- bare TiN(100) vs. amorphous SiO2 (4.1 OH nm⁻²), initial uptake of bis(tert-butylimido)bis(dimethylamido)molybdenum after the inhibitor (dimethylamino)trimethylsilane (100 Pa; a full layer wherever it stays), precursor gas at 10 Pa: transition-state theory on rev-vdW-DF2//r²SCAN+rVV10 (no better than guessing on published processes) (remark: this method missed its lab check on sticking probabilities; first steps on ideal surfaces, not a film's selectivity; one patch of a glass that a learned potential made; the slab has a lower form; this approach missed its lab check on selectivity; uptake on SiO2 is rough; uptake on TiN(100) may be too high) log10 of the uptake rate ratio, TiN(100) versus SiO2, 150 °C 33.6, log10 of the uptake rate ratio, TiN(100) versus SiO2, 250 °C 29.5